Computed values

crystal  symmetry  method  remark  result
GaNi4Ta  F-43m, no. 216  HSE06  -  D(E) averaged from about 0.2 eV below to about 0.2 eV above EF 0.686 states/eV per atom
La2CuO4  Cmce  HSE06  -  D(E) averaged from about 0.4 eV below to about 0.4 eV above EF 0.108 states/eV per atom
Cs4Ca4SbPAs2  I4mm  rSCAN  doubtful: it includes the strain energy of another functional's geometry  E_form -0.99 eV atom⁻¹
C4Pb7Si3  R3m, no. 160  PBEsol  -  D_calc 8.695 g/cm3; average nearest-neighbour interatomic distance 2.338 Å; lattice parameter a 3.394 Å; lattice parameter c 90.88 Å; average distance from the Pb site to its first coordination shell 2.758 Å